Compound & System & Theory & Remark & ¹⁷O quadrupole coupling C_Q (eQV_zz/h) [MHz] \\
\hline
low-density non-crystalline InGaZnO₄ (mass density 5.24 g/cm³) & O atom (bonded to 2 Ga and 1 Zn; 3.87 Å from the defect) at an O vacancy holding one H (charge -1; as H on metal; the missing O was bonded to 2 In and 1 Zn; nearest metals In at 1.6 Å, In at 1.8 Å, Zn at 2.2 Å, Zn at 2.6 Å and In at 3.4 Å) & HSE06 on r2SCAN geometries & such values missed their lab check; a learned potential made the glass; metals trap two of the electrons, and in HSE06 such forms are almost never as stable as charge +1; the sign means little, as η is near 1 & -4.07 \\